Computed values

Compound & Space group & System & Functional & Remark & Result \\
\hline
amorphous Al$_{2}$O$_{3}$ with 7.2 OH/nm² & - & reaction C2H2N3* + H* → triazole at a full inhibitor layer of 1,2,4-triazole (bound by triazole + OH* → C2H2N3* + H2O; 2.7 per nm²), 1.11 nm² surface unit cell & transition-state theory on rev-vdW-DF2//r2SCAN+rVV10 & r2SCAN+rVV10 missed its lab check on layers' densities and losses; one patch of a glass that a learned potential made; the slab has a lower form; with estimated vibrations & log10 of the first-order rate constant of the forward reaction in s⁻¹ at 250 °C -7.4 \\
Σ5 (210)[001] symmetric tilt coincidence-site-lattice boundary in CsCl-type RuAl with Si occupying the Al site & - & 1 solute atom per 1.19 nm² & r²SCAN & not checked against measurements; the host has moments that may be an artifact & solute-induced change in the work of separation per solute atom in the Rice-Wang model, lowest-energy site on either fracture surface (negative = embrittling) 0.27 eV; ΔW$_{sep}$ (solute at its lowest-energy fracture-surface site) 0.04 J/m2; E(solute at its most stable site on either fracture surface) − E(solute substituted in bulk RuAl) -0.12 eV \\
wurtzite ZnO & P63mc & interstitial O, charge +1, spin 1/2, about C1 symmetry, nucleus: O with 4 Zn at 1.92 to 1.99 Å, 2.82 Å from the atom with the most spin, mean of 2 alike & DD-PBE0 on HSE06 geometries & - & ¹⁷O isotropic hyperfine coupling constant -6.26 MHz; uniaxial hyperfine constant b of the oxygen-17 nucleus (A∥ = a + 2b) -4.29 MHz; nuclear quadrupole coupling constant of ¹⁷O -0.88 MHz; net spin within the atom's Voronoi cell 0.024 electrons \\
the gas-phase dissociative electron attachment e⁻ + Mg(NH2)(NEt2) → Mg(NH2)⁻ + NEt2 & - & - & r2SCAN-D4//ωB97X-D3(BJ) & not checked against measurements & E$_{th}$ (thermochemical, 0 K) 1.85 eV \\